| crystal | symmetry | case | method | remark | result |
|---|---|---|---|---|---|
| ZnMg4Se5 | R-3m, rhombohedral | - | MACE-MPA-0 (machine-learned potential) | without LO-TO splitting | highest zone-center phonon 321 cm-1 |
| GaTlCl5F | P1, triclinic | - | DFT-r2SCAN | - | electron effective mass 0.51 m_e |
| SnInNaF6 | P312, trigonal | biaxially strained by +0.5% in the (0001) plane | DFT (LDA) | - | computed band gap 3.3 eV |
| MoWS3Se | P3m1, trigonal | uniaxially strained by +2.4% along [0001] | GFN1-xTB (tight binding) | doubtful: it relaxed to a cell whose proportions differ from the given one's by over 8% | volume 18 Å³/atom |
| In4NSbAs2 | Pm, monoclinic | - | DFT-HSE06 | - | density of states within about 0.4 eV of the Fermi level 0.056 states/eV per atom; highest zone-centre vibration of the computed cell 481.0 cm⁻¹; energy of mixing from In4NAs3 and In4NSb3 in the Pmm2 structure 20.71 meV/atom |
| Ga3Sc2N5 | Imm2, orthorhombic | - | vdW-DF-cx | - | electron effective mass 0.80 m_e |
| RhVGe | F-43m, cubic | - | DFT-PBEsol | - | electron effective mass 0.32 m_e |
| CuYBaSe3 | Cmcm, orthorhombic | biaxially strained by -3% in the (001) plane | DFT (LDA) | - | computed smallest direct gap 1.043 eV |
| Ga3Hg3SbAs2Te3 | Cm, monoclinic | - | optB88-vdW | doubtful: it includes the strain energy of another functional's geometry | energy of mixing from HgGaSbTe and HgGaAsTe in the R3m structure -0.443 meV/atom |
| KAlSbH | R3m | +2% biaxial strain in the (0001) plane, other dimensions held | DFT-r2SCAN | - | energy relative to the unstrained cell 5.747 meV/atom; mean in-plane stress, positive in tension 1.684 GPa |
| SnNiSb | F-43m, cubic | - | DFT-HSE06 | - | formation energy -0.1 eV/atom |
| silica (SiO2) | C2, monoclinic | biaxially strained by -2.4% in the (010) plane | DFT-HSE06 | - | lowest optical phonon at the zone centre (negative if imaginary) 39.56 cm⁻¹ |